- graphene (free-standing) with a divacancy whose 4 rim atoms are O instead of C, plus one Ne atom, permeation TS: r²SCAN+rVV10 opening enlargement, mean lateral displacement of the nearest C atoms away from the guest 0.01 Å